## Ca2BiAt (R-3m)
r²SCAN+rVV10 results
modulus of the bismuth nuclear quadrupole coupling e²Qq/h: 110 MHz
position of the highest-frequency peak in the bismuth NQR spectrum: 18.3 MHz
astatine electric field gradient (V_zz): -6.82 ×10²¹ V/m²
(V_xx − V_yy)/V_zz at the At site: 0.00

## Pb4Ti2Ta2O13 (Imm2)
r2SCAN results
modulus of the tantalum nuclear quadrupole coupling e²Qq/h: 862 MHz
position of the highest-frequency peak in the tantalum NQR spectrum: 183 MHz

## BaMg4Sn8 (I4/mmm)
r2SCAN results
modulus of the magnesium nuclear quadrupole coupling e²Qq/h: 1.31 MHz
position of the highest-frequency peak in the magnesium NQR spectrum: 0.361 MHz

## NaCaInBr6 (P-31c)
r²SCAN+rVV10 results
modulus of the calcium nuclear quadrupole coupling e²Qq/h: 0.585 MHz
position of the highest-frequency peak in the calcium NQR spectrum: 0.125 MHz
indium electric field gradient (V_zz): -0.21 ×10²¹ V/m²
(V_xx − V_yy)/V_zz at the In site: 0.00
modulus of the indium nuclear quadrupole coupling e²Qq/h: 3.95 MHz
position of the highest-frequency peak in the indium NQR spectrum: 0.659 MHz

## SrCuCrSe3 (P21/m)
r2SCAN results
modulus of the copper nuclear quadrupole coupling e²Qq/h: 5.37 MHz
position of the highest-frequency peak in the copper NQR spectrum: 2.98 MHz
chromium electric field gradient (V_zz): -1.79 ×10²¹ V/m²
(V_xx − V_yy)/V_zz at the Cr site: 0.57
modulus of the chromium nuclear quadrupole coupling e²Qq/h: 6.51 MHz
position of the highest-frequency peak in the chromium NQR spectrum: 3.42 MHz

## TiCuIn (Cmcm)
r2SCAN results
modulus of the copper nuclear quadrupole coupling e²Qq/h: 2.13 MHz
position of the highest-frequency peak in the copper NQR spectrum: 1.07 MHz
indium electric field gradient (V_zz): -10.0 ×10²¹ V/m²
(V_xx − V_yy)/V_zz at the In site: 0.48
modulus of the indium nuclear quadrupole coupling e²Qq/h: 187 MHz
position of the highest-frequency peak in the indium NQR spectrum: 30.5 MHz

## Rb2BrClF8 (Immm)
r2SCAN results
modulus of the bromine nuclear quadrupole coupling e²Qq/h: 1170 MHz
position of the highest-frequency peak in the bromine NQR spectrum: 585 MHz
chlorine electric field gradient (V_zz): -76.5 ×10²¹ V/m²
(V_xx − V_yy)/V_zz at the Cl site: 0.00
modulus of the chlorine nuclear quadrupole coupling e²Qq/h: 151 MHz
position of the highest-frequency peak in the chlorine NQR spectrum: 75.6 MHz

## Ba2CaAu4Sn3 (P-4m2)
r2SCAN results
modulus of the calcium nuclear quadrupole coupling e²Qq/h: 3.61 MHz
position of the highest-frequency peak in the calcium NQR spectrum: 0.774 MHz

## Fr2LiAsO4 (Cmc21)
r2SCAN results
modulus of the arsenic nuclear quadrupole coupling e²Qq/h: 11.2 MHz
position of the highest-frequency peak in the arsenic NQR spectrum: 5.75 MHz

## BaPdPtSn2 (I-4m2)
r2SCAN results
modulus of the palladium nuclear quadrupole coupling e²Qq/h: 41.1 MHz
position of the highest-frequency peak in the palladium NQR spectrum: 12.3 MHz
tin electric field gradient (V_zz): 11.7 ×10²¹ V/m²
(V_xx − V_yy)/V_zz at the Sn site: 0.26

## Zr2Nb2Pt (I4/mmm)
r2SCAN results
modulus of the niobium nuclear quadrupole coupling e²Qq/h: 50.5 MHz
position of the highest-frequency peak in the niobium NQR spectrum: 8.42 MHz

## Na3Ni3IO8 (R-3m)
r²SCAN+U results
modulus of the nickel nuclear quadrupole coupling e²Qq/h: 45.2 MHz
position of the highest-frequency peak in the nickel NQR spectrum: 22.6 MHz
iodine electric field gradient (V_zz): 1.87 ×10²¹ V/m²
(V_xx − V_yy)/V_zz at the I site: 0.00
modulus of the iodine nuclear quadrupole coupling e²Qq/h: 31.1 MHz
position of the highest-frequency peak in the iodine NQR spectrum: 9.33 MHz

## VIr3Ga2 (P4/mmm)
r2SCAN results
modulus of the gallium nuclear quadrupole coupling e²Qq/h: 9.28 MHz
position of the highest-frequency peak in the gallium NQR spectrum: 4.64 MHz

## LaRuRhAs2 (I-4m2)
r2SCAN results
modulus of the arsenic nuclear quadrupole coupling e²Qq/h: 15.5 MHz
position of the highest-frequency peak in the arsenic NQR spectrum: 8.25 MHz

## SrMgGaGe2 (I-4m2)
r2SCAN results
modulus of the magnesium nuclear quadrupole coupling e²Qq/h: 2.28 MHz
position of the highest-frequency peak in the magnesium NQR spectrum: 0.685 MHz
gallium electric field gradient (V_zz): 1.83 ×10²¹ V/m²
(V_xx − V_yy)/V_zz at the Ga site: 0.00
modulus of the gallium nuclear quadrupole coupling e²Qq/h: 7.55 MHz
position of the highest-frequency peak in the gallium NQR spectrum: 3.77 MHz

## KSrFeAmO6 (F-43m)
r²SCAN+U results
modulus of the oxygen nuclear quadrupole coupling e²Qq/h: 4.66 MHz
position of the highest-frequency peak in the oxygen NQR spectrum: 1.31 MHz